Within r2SCAN+D3(BJ), PtSeTe in C2/m is found to have a cell length a of 12.50 Å, a unit-cell parameter b of 3.891 Å and a unit-cell parameter c of 12.42 Å. Ga_Ti[0] in GaMo2TiC2 in P6_3/mmc (48-atom cell, from the pure elements) was studied in PET-MAD-S 1.6 (machine-learned potential), where its defect formation energy equals 4.4 eV. Bi_Mo in Mo2WTaN4 in P-3m1 (1 in 8) was studied in HSE06, where its ΔE_sub equals 6.4 eV. Within LDA, the (100) surface of YZnRhGe2 in I-4m2 (4.0 Å film) is found to have a surface formation energy of 1.5 J m⁻². Se_P (site 1 of 3) in Al2B6N5P3 in P3m1 (16.7% Se) was studied in HSE12 (remark: doubtful: the moment doesn't fit the electron count, so bands are partly filled on this k-mesh), where its calculated occupied-unoccupied gap equals 0.000 eV, its total spin magnetic moment of the cell equals 1.16 μ_B and its highest spin magnetic moment among all atomic sites equals 0.373 μ_B. Within PBEsol, Ta substituting for Nb (site 3 of 4) in Nb8RuAl3C4 in Imm2 (12.5% Ta) is found to have a near-Fermi-level density of states (DOS, window half-width ≈ 0.4 eV) of 0.415 states/eV per atom. Within r2SCAN, Cu3Au2Pt2(100) in P-1 (8.1 Å film) is found to have an E_vac − EF of 5.0 eV. Within LDA, Au_Ti in Pt8Ti in I4/mmm (20% Au) is found to have a near-Fermi-level density of states (DOS, window half-width ≈ 0.4 eV) of 0.977 states/eV per atom. A neutral Au-on-Zr antisite (11-fold site) in Zr6AuBi2 in P31m (27-atom cell) was studied in r2SCAN, where its near-Fermi-level density of states (DOS, window half-width ≈ 0.4 eV) equals 0.734 states/eV per atom. Within optB86b-vdW, Ti in R-3m is found to have a near-Fermi-level density of states (DOS, window half-width ≈ 0.2 eV) of 1.282 states/eV per atom and an average electron speed at the Fermi level of 2.661 10⁵ m/s. PdTa in P4/mmm was studied in WC, where its compression modulus equals 231 GPa. Within PET-MAD-S 1.6 (machine-learned potential), Sn3PdLa3Ge2 in P-62m is found to have a G_Hill of 14.91 GPa, a Young's modulus (Voigt–Reuss–Hill average) of 41.30 GPa, a C11 of 68.57 GPa, a C12 of 58.58 GPa, a C13 of 43.22 GPa and a C33 of 117.5 GPa. Within r2SCAN, V_Bi[0] in BiCdS2Cl in C2/m (30-atom cell) is found to have a mean outward displacement of first-shell atoms from the defect site of -0.012 Å and a max. displacement of host atoms of 0.281 Å. Within r2SCAN, Ir2TiScLa(100) in I-4m2 (4.3 Å film) is found to have an E_vac − EF of 3.0 eV. Within LDA, ZnCaAs(010) in C2/m (6.3 Å film) (remark: doubtful: it includes the strain energy of another functional's geometry) is found to have a surface formation energy of 0.8 J m⁻². Within BEEF-vdW, Ba_Sr in AgLa2Sr in P4mm (1 in 8) (remark: doubtful: it includes the strain energy of another functional's geometry) is found to have a ΔE_sub of 0.1 eV. Ti_Si[0] (3-fold site) in TiCoScSi2 in C2/m (30-atom cell, from the pure elements) was studied in vdW-DF3-opt2 (remark: doubtful: it includes the strain energy of another functional's geometry), where its defect formation energy equals 2.2 eV. Ni3CuPdSc in R3m was studied in MS2 (remark: doubtful: it includes the strain energy of another functional's geometry), where its enthalpy of mixing ΔH_mix from the F-43m end members ScPdNi4 and ScPdCu4 equals 10.72 meV/atom. A (311) slab of Ag (about 10 Å thick, with Pt for the outermost Ag) was studied in PBEsol, where its average nearest-neighbour interatomic distance equals 2.723 Å, its separation of the outermost nuclei along the surface normal equals 7.966 Å and its substituent–host NN distance in the slab equals 2.696 Å. Within HSE06, SnAl5W2Hf4 in Cm (close pair) (remark: doubtful: it includes the strain energy of another functional's geometry) is found to have a defect pairing energy (negative when pairing is favourable) of 0.211 eV. Within HSE06, a neutral Te-on-Ir antisite in La7Ir2Te2 in Imm2 (33-atom cell) is found to have a near-Fermi-level density of states (DOS, window half-width ≈ 0.4 eV) of 0.800 states/eV per atom. Within HSE06, Si4CSn3 in Cm is found to have a volume per atom of 20 Å^3/atom. TiCs2F4Cl2 in C2/m was studied in mBEEF (remark: doubtful: it includes the strain energy of another functional's geometry), where its E_f equals -3.0 eV/atom. VH4O2I2 in C2/m was studied in r2SCAN, where its total magnetic moment per atom equals 0.3 μB per atom. Al2ZnW(100) in I-4m2 (9.2 Å film) was studied in HSE06, where its E_vac − EF equals 4.2 eV. Within r2SCAN, Mo7W5(100) in C2/m (20.0 Å film) is found to have a near-Fermi-level density of states (DOS, window half-width ≈ 0.2 eV) of 0.588 states/eV per atom. Within r2SCAN, Zr_Ca in infinite-layer CuCaO2 (1 in 8) is found to have a cell length a of 3.858 Å, a unit-cell parameter c of 3.118 Å, a mean dopant-site bond length (CN = 8) of 2.276 Å and a change in cell volume per atom of -0.157 %. The (001) surface of HgP2 in P43212 (9.8 Å film) was studied in HSE06, where its average nearest-neighbour interatomic distance equals 2.281 Å, its height difference between the highest and lowest nuclei in the film equals 7.668 Å and its shortest interatomic distance equals 2.172 Å. Within HSE06, Rh3Y2Mg in P-3m1 is found to have a calculated band gap of 0.0 eV. Within PBEsol, InTiHfN(11-20) in P-3m1 (7.9 Å film) is found to have a calculated band gap of 0.0 eV. The (110) surface of LaSc5Rh4 in P4/mmm (9.1 Å film) was studied in r2SCAN, where its near-Fermi-level density of states (DOS, window half-width ≈ 0.2 eV) equals 0.766 states/eV per atom. Al4AgNiSr2 in Pm was studied in vdW-DF2, where its near-Fermi-level density of states (DOS, window half-width ≈ 0.4 eV) equals 0.468 states/eV per atom.